crystal & system & method & remark & Arrhenius activation energy of molecular desorption (250 °C) [eV] & log10 of the rate constant of molecular desorption in s⁻¹ (150 °C) & log10 of the rate constant of molecular desorption in s⁻¹ (250 °C) & log10 of the rate constant of molecular desorption in s⁻¹ (350 °C) \\
\hline
amorphous SiO2 with 4.1 OH per nm² & tricarbonyl(trimethylenemethane)ruthenium adsorbed on a full inhibitor layer of methanesulfonic acid (bound by MeSO3H + OH* → CH3SO3* + H2O; 3.4 per nm²), less one molecule per cell,, 1.45 nm² cell & transition-state theory on rev-vdW-DF2//r²SCAN+rVV10 & not checked against measurements; one patch of a glass that a learned potential made; the slab has a lower form; with estimated vibrations & 0.64 & 9.9 & 11.4 & 12.4 \\